B1 lead sulfide (110), 8.3-Å-thick slab
functional: PBEsol
electron affinity χ: 3.37 eV
expt.: PbS (Fm-3m): electron affinity = 4.6 eV (300 K)

Ba6SiGeI4 (010) (space group No. 43), 10.7-Å-thick slab
functional: PW91
electron affinity χ: 1.31 eV

BiSbS3 (space group No. 11), two-dimensional (2D) nanosheet, thickness 1 layer
functional: PBE+D3(BJ)
electron affinity χ: 5.12 eV

gallium telluride, two-dimensional (2D) nanosheet
functional: HSE06@PBE
electron affinity χ: 3.63 eV

ordered PtS0.25Se1.75, Fe substitutional on Pt (site 1 of 3) in a sheet, 1/8 substitution
functional: PBE
remark: doubtful
electron affinity χ: 5.08 eV

tantalum pentoxide (010) (space group No. 59), 19.5-Å-thick slab
functional: PBE
electron affinity χ: 4.35 eV
expt.: Ta2O5 (phase not stated): electron affinity = 3.3 eV

BiIn2SbTe6, two-dimensional (2D) nanosheet
functional: r²SCAN
remark: doubtful
electron affinity χ: 5.14 eV

InGaS2 (space group P63mc), sheet, 3 layers
functional: HSE06+D3(BJ)
remark: doubtful
electron affinity χ: 4.77 eV

rhombohedral LaOF (space group R-3m), (11-20) surface, 6.0 Å film
functional: PBEsol
electron affinity χ: 1.15 eV

alpha-cristobalite germanium dioxide (001), 7.2-Å-thick slab
functional: LDA
electron affinity χ: 6.06 eV

cubic gallium nitride (110), 6.4-Å-thick slab
functional: PBE
electron affinity χ: 4.06 eV
expt.: GaN (wurtzite, P63mc): electron affinity = 4.1 eV (298 K)

titanium disulfide, two-dimensional (2D) nanosheet
functional: PBE
electron affinity χ: 5.72 eV

Al3P2As (100) (space group No. 119), 5.9-Å-thick slab
functional: PBE
electron affinity χ: 5.11 eV

ordered WS1.5Se0.5 (space group No. 11), two-dimensional (2D) nanosheet, thickness 1 layer
functional: optB86b-vdW
remark: doubtful
electron affinity χ: 3.66 eV

zinc blende mercury telluride (110), 9.4-Å-thick slab
functional: PBE
electron affinity χ: 4.34 eV
expt.: HgTe (F-43m): electron affinity = 5.5 eV

corundum-type gallium oxide (0001), 6.8-Å-thick slab
functional: HSE06@PBE
electron affinity χ: 3.88 eV
expt.: Ga2O3 (β): electron affinity = 4 eV (bulk)

Ca2SbCl (space group P3m1), (11-20) surface, 9.2 Å film
functional: PBE+D3
electron affinity χ: 2.75 eV

ordered PbS0.5Se0.5 (100) (space group No. 129), 6.4-Å-thick slab
functional: HSE06@PBE
electron affinity χ: 3.78 eV

2H-tin disulfide (space group No. 164), two-dimensional (2D) nanosheet, 4L
functional: rev-vdW-DF2
electron affinity χ: 5.49 eV
expt.: SnS2 (P-3m1): electron affinity = 4.2 eV

GaAlO3 (space group No. 160), two-dimensional (2D) nanosheet, thickness 1 layer
functional: MS2
remark: doubtful
electron affinity χ: 6.78 eV

ordered In0.4Al0.6As (11-20) (space group No. 160), 6.2-Å-thick slab
functional: LDA
electron affinity χ: 4.91 eV

AgP2SbSe6 (space group No. 5), two-dimensional (2D) nanosheet, 2L
functional: PBE+D3(BJ)
electron affinity χ: 4.34 eV

PbSbAsO6 (11-20) (space group No. 149), 7.7-Å-thick slab
functional: PBEsol
electron affinity χ: 4.73 eV

MgCdZnO3 (space group P3m1), (11-20) surface, 9.4 Å film
functional: HSE06@PBE
electron affinity χ: 4.18 eV